DFT results

Ca$_3$Ga$_3$Ge$_2$Rh in P$\bar{6}$2m, neutral Ga vacancy (V$_{\mathrm{Ga}}$), 27 atoms per supercell, pure elements as reference | PET-OMAD-S (machine-learned potential) | defect formation enthalpy ΔH$_f$ 1.92 eV